Simulation summary

magnesium incorporated on the nickel sublattice at the Σ5 (310) symmetric tilt grain boundary about [001] in CsCl-type NiAl (1.29 solute atoms per nm²) was studied in r2SCAN, where its shortest Mg–Ni interatomic distance equals 2.32 Å, its shortest Mg–Al interatomic distance equals 2.68 Å and its expansion normal to the boundary relative to the clean boundary equals 0.07 Å.